According to PBEsol, MnFe3Pt2Al6 in I4mm has a formation energy of -0.6 eV per atom.
At the SevenNet-0 (machine-learned potential) level, the (0001) surface of Ir3Ta in R-3m, #166 (4.5-Å-thick slab) shows a surface energy of 1.6 J/m².
According to PBEsol, Zr2Nb2CN3 in R3m has a formation energy of -1.4 eV per atom.
At the HSE06 level, a neutral N interstitial in MoCo8 in I4/mmm (27-atom cell) shows a net spin moment of the cell of 49.15 μB and a largest spin moment on one atom of 2.171 μB.
At the PBEsol level, the Co(Nb)⁰ defect (site 2 of 2) in Co12Nb2TaTi in R3m, #160 (48-atom cell, chemical potentials of the pure elements) (remark: doubtful: the cells may differ in a second way, such as a distortion that only some of them made, so their differences needn't come from the stated change) shows a formation energy of 2.0 eV.
According to r²SCAN+SOC, the (0001) surface of Rh in R-3m (6.5 Å film) has a density of states within about 0.2 eV of the Fermi level of 1.566 states/eV per atom.
According to BLYP, the In(Te)⁰ defect (next to 1 Ga and 5 In) in Ga3In5Te8 in I4/mmm, #139 (32-atom cell, chemical potentials of the pure elements) (remark: doubtful: it includes the strain energy of another functional's geometry) has a formation energy of 0.7 eV.
According to MS-B86bl, the (11-20) surface of Al2WTi3C2 in P3m1, #156 (7.5-Å-thick slab) (remark: doubtful: it includes the strain energy of another functional's geometry) has a surface energy of 2.6 J/m².
According to r²SCAN, Ga3AlSe3S2 in Cm, #8 has a density of states within about 0.4 eV of the Fermi level of 0.194 states/eV per atom and an energy of mixing from Al4Se3S2 and Ga4Se3S2 in the C2/m structure of -39.11 meV/atom.
At the PBEsol level, a (100) surface slab of ScGeO (ca. 7 Å thick, in the ordered crystal's own setting, outermost Sc sites occupied by La) shows a work function of 2.5 eV.
At the HSE06 level, the (110) surface of NiPt3RhW in Cmcm, #63 (8.1-Å-thick slab) shows a density of states within about 0.2 eV of the Fermi level of 0.419 states/eV per atom, a spin polarisation near the Fermi level of -0.54 % and a largest spin moment on one atom of 1.376 μB.
According to r²SCAN, a (0001) film of Mg2CuAl (about 13 Å thick (on the ordered crystal's own axes), with Ca for the outermost Mg) has a work function of 2.8 eV.